Calculated properties

PBEsol predicts that the Co-Ni compound CoNi₃ (R3̄m) ((0001)-plane biaxial strain: +2.4%, cell clamped out of plane) has a wavenumber of the lowest-lying optical phonon at the Brillouin zone centre (negative if imaginary) of 107.7 cm^-1.

HSE06 gives La1 Mn1 O6 Sb1 (P312) ((101̄0)-plane biaxial strain: -3%, cell clamped out of plane) a wavenumber of the lowest-lying optical phonon at the Brillouin zone centre (negative if imaginary) of 119.2 cm^-1.

PET-OMat-S (machine-learned potential) gives the W-Rh compound WRh (P4/mmm) a wavenumber of the lowest-lying optical phonon at the Brillouin zone centre (negative if imaginary) of 134.5 cm^-1.

r2SCAN gives CuScSi2O6 (R32) a wavenumber of the lowest-lying optical phonon at the Brillouin zone centre (negative if imaginary) of -136.5 cm^-1.

PBEsol predicts that Ni2In-type MnCoGe (ε = +3% along [112̄0], all other strain components zero) has a wavenumber of the lowest-lying optical phonon at the Brillouin zone centre (negative if imaginary) of 101.4 cm^-1.

PBEsol gives Ag2HgSnSTe3 (Cm) (at 2 GPa) a wavenumber of the lowest-lying optical phonon at the Brillouin zone centre (negative if imaginary) of 16.60 cm^-1.

PBEsol predicts that the indium aluminum phosphide InAl₂P₃ (P3m1) (under 1 GPa pressure) has a wavenumber of the lowest-lying optical phonon at the Brillouin zone centre (negative if imaginary) of 60.63 cm^-1, a mean κ_lat (T = 300 K) of 29.78 W/(m·K), a lattice thermal conductivity perpendicular to the c axis at 300 K of 35.57 W/(m·K), a c-axis phonon thermal conductivity κph at T = 300 K of 18.19 W/(m·K) and an isotopically pure lattice thermal conductivity κ_pure at 300 K, averaged over x, y and z of 29.84 W/(m·K).

r2SCAN+rVV10 gives Pb2GeO4 (P1) a wavenumber of the lowest-lying optical phonon at the Brillouin zone centre (negative if imaginary) of 52.38 cm^-1.

PBEsol gives NaAgIn2S4 (I-4) (on the lattice of NaAgGa2S4) a wavenumber of the lowest-lying optical phonon at the Brillouin zone centre (negative if imaginary) of -36.88 cm^-1.

LDA predicts that orthorhombic GeS (Pnma) (-1.6% uniaxial strain along [001]) (remark: doubtful: it relaxed to a cell whose proportions differ from the given one's by over 8%) has a wavenumber of the lowest-lying optical phonon at the Brillouin zone centre (negative if imaginary) of 51.66 cm^-1.

r2SCAN predicts that Hg3 Mg1 S1 Se2 Te1 (Cm) has a wavenumber of the lowest-lying optical phonon at the Brillouin zone centre (negative if imaginary) of 20.78 cm^-1.

SevenNet-l3i5 (machine-learned potential) gives wolframite nickel(II) tungstate ((100)-plane biaxial strain: +3%, cell clamped out of plane) (remark: not the ground state) a wavenumber of the lowest-lying optical phonon at the Brillouin zone centre (negative if imaginary) of 87.01 cm^-1.

r2SCAN predicts that Al3 B1 N2 P2 (P4̄m2) ((001)-plane biaxial strain: +2.4%, cell clamped out of plane) has a wavenumber of the lowest-lying optical phonon at the Brillouin zone centre (negative if imaginary) of 186.5 cm^-1.

PBEsol predicts that RbK2TlI4 (P2/m) has a wavenumber of the lowest-lying optical phonon at the Brillouin zone centre (negative if imaginary) of 22.57 cm^-1, a mean clamped-ion dielectric constant of 3.494 and a mean long-wavelength refractive index of 1.869.

r2SCAN predicts that C3 N6 Y2 (C2/m) has a wavenumber of the lowest-lying optical phonon at the Brillouin zone centre (negative if imaginary) of 110.5 cm^-1, a mean clamped-ion dielectric constant of 4.208 and a mean long-wavelength refractive index of 2.051.

r2SCAN predicts that the cadmium tin selenide Cd₃SnSe₄ (I4̄2m) ([100] axis strained uniaxially by +1%) has a wavenumber of the lowest-lying optical phonon at the Brillouin zone centre (negative if imaginary) of 32.65 cm^-1.

PBEsol gives Mg1 S3 Se1 Zn3 (Amm2) ((001)-plane biaxial strain: -1%) a wavenumber of the lowest-lying optical phonon at the Brillouin zone centre (negative if imaginary) of 61.86 cm^-1, a mean clamped-ion dielectric constant of 5.863 and a mean long-wavelength refractive index of 2.421.

r2SCAN predicts that PbSnO3 (R-3) (at 9 GPa) has a wavenumber of the lowest-lying optical phonon at the Brillouin zone centre (negative if imaginary) of 98.82 cm^-1, a mean clamped-ion dielectric constant of 4.944, a mean long-wavelength refractive index of 2.223 and a double refraction (ne − no) of -0.024.

HSE06 gives the Ti-W compound Ti₂W (I4/mmm) ((001)-plane biaxial strain: -1.5%) a wavenumber of the lowest-lying optical phonon at the Brillouin zone centre (negative if imaginary) of 176.9 cm^-1.

PET-MAD-S 1.6 (machine-learned potential) predicts that Be1 Mg3 S3 Te1 (R3m) has a wavenumber of the lowest-lying optical phonon at the Brillouin zone centre (negative if imaginary) of 102.2 cm^-1.

MACE-MPA-0 (machine-learned potential) gives Cu2CdSiTe3Se (Cm) a wavenumber of the lowest-lying optical phonon at the Brillouin zone centre (negative if imaginary) of 46.42 cm^-1.

r2SCAN+D3(BJ)-ATM gives CsHg2GaSe4 (I222) a wavenumber of the lowest-lying optical phonon at the Brillouin zone centre (negative if imaginary) of 19.81 cm^-1, a mean clamped-ion dielectric constant of 5.465 and a mean long-wavelength refractive index of 2.338.

rVV10 gives Cl1 H2 Lu1 (R3̄m) a wavenumber of the lowest-lying optical phonon at the Brillouin zone centre (negative if imaginary) of 51.24 cm^-1.

PET-OMAD-S (machine-learned potential) gives C1 Hf3 N3 Nb1 (Pmm2) a wavenumber of the lowest-lying optical phonon at the Brillouin zone centre (negative if imaginary) of 110.8 cm^-1.